Computed values

Task: estimate the optPBE-vdW result for tetragonal NpSb2Y (space group P4/mmm).
Answer: N(E) within ~0.4 eV of E_F 1.554 states/eV per atom, spin polarization P close to the Fermi level 89.48 % and maximum atom-resolved spin moment 3.752 Bohr magnetons

Q: What does r2SCAN+SOC give for tetragonal HfSi3Ta4 (space group I4/mcm)?
A: The N(E) within ~0.4 eV of E_F is 0.525 states/eV per atom.

Q: What does DFT-PBEsol give for a neutral Cu vacancy (site 1 of 3) in tetragonal Cu4Ga3SnSr2 (space group P-4m2) (simulation box of 30 atoms)?
A: The N(E) within ~0.4 eV of E_F is 0.454 states/eV per atom.

Task: estimate the MS-B86bl result for tetragonal AsHf2 (space group P4/nmm) (remark: doubtful).
Answer: N(E) within ~0.4 eV of E_F 0.514 states/eV per atom